First-principles data

β-Si<sub>3</sub>N<sub>4</sub>(0001) with 6.0 NH<sub>2</sub>/nm² and 6.0 NH/nm², loss peak (mostly the N-H stretch of hydrogen-bonded NH bonded to two Si; the lower in wavenumber of 2 such) in the infrared difference spectrum (after less before, reacting groups only, field normal to the surface, 20 cm-1 line width) of the step N-H* + N-Hf(NH2)3* → (N)2Hf(NH2)2* + NH3 (earlier: HfCl4 binds at N-H and loses Cl as HCl, then NH3 replaces the grafted group's Cl with NH2, releasing HCl (three times)), cell area 1.5 nm² by r2SCAN+rVV10 (remark: not checked against measurements; the product may have lower forms) -> infrared (IR) absorption intensity lost per simulation cell, as for one line of the same height 41 km/mol
bare Mo(110), loss peak (mostly the symmetric stretch of H bonded to Mo and Si; the lower in wavenumber of 2 such) in the infrared difference spectrum (after less before, reacting groups only, field normal to the surface, 20 cm-1 line width) of the step SiH2Cl* → SiH2* + Cl* (earlier: SiH2Cl2 dissociates at its bond to Cl), 1.1 nm² cell by r2SCAN+rVV10 (remark: not checked against measurements; the product may have lower forms) -> infrared (IR) absorption intensity lost per simulation cell, as for one line of the same height 5.6 km/mol